We ran WC on a BaVAsO6(11-20) slab [P312] (slab thickness = 10.0 Å) (remark: doubtful: it includes the strain energy of another functional's geometry) and found that its surface energy is 0.34 J/m².